Simulation summary

Calculations on monoclinic CrIn2O3 in P21/c with r2SCAN+U yield a calculated VBM–CBM gap of 0.00 eV. Calculations on a (11-20)-oriented surface of trigonal Zn2Ca3S5 in P3m1 with r2SCAN meta-GGA yield a surface energy per unit area of 0.59 J m-2.